{"compound": "scheelite-type BaWO4", "space_group": "I41/a", "system": "neutral F interstitial, 24-atom cell", "method": "HISS", "calculated gap between filled and empty levels [eV]": 3.670, "net spin moment of the cell [μB]": 1, "largest spin moment on one atom [μB]": 0.668}
{"compound": "rhombohedral Ti7NbN8", "space_group": "#166", "system": "point defect Bi_Ti (site 1 of 4), Bi doping level: 14.3%", "method": "r2SCAN", "density of states within about 0.4 eV of the Fermi level [states/eV per atom]": 0.361}
{"compound": "Ti2W5C3N4", "space_group": "P3m1", "method": "SevenNet-0 (machine-learned potential)", "shear modulus (Hill average) [GPa]": 84.54, "Young's modulus (Hill average) [GPa]": 236.1, "elastic constant C11 [GPa]": 551.8, "elastic constant C12 [GPa]": 343.3, "elastic constant C13 [GPa]": 225.7, "elastic constant C33 [GPa]": 723.3}
{"compound": "Ag4SnBi", "space_group": "F-43m", "system": "Si substituting for Bi, 1 in 4", "method": "r2SCAN", "mean distance from the doped site to its 16 nearest neighbours [Å]": 3.356, "change in volume per atom [%]": -1.423}
{"compound": "orthorhombic In2SnTeO8", "space_group": "#65", "method": "HSE06", "calculated band gap [eV]": 2.56}
{"compound": "monoclinic Ba2BiSb3", "space_group": "#12", "method": "r2SCAN", "remark": "doubtful: this method may have relaxed the cell to another structure than the given one", "energy of mixing from BaBi2 and BaSb2 in the Fd-3m structure [meV/atom]": -2.831}
{"compound": "monoclinic HfSnPt2Se8", "space_group": "#10", "system": "point defect Rh_Pt (site 2 of 2), 1/4 substitution", "method": "PET-OMat-S (machine-learned potential)", "remark": "doubtful: it includes the strain energy of another functional's geometry", "substitution energy [eV]": -0.02}
{"compound": "(010)-oriented monoclinic ordered Sn0.5Ge0.5Te surface", "space_group": "#8", "system": "4.3 Å slab", "method": "PBEsol", "mean distance to the nearest neighbour [Å]": 2.833, "distance between the film's outermost nuclei [Å]": 2.321, "shortest distance between two atoms [Å]": 2.762}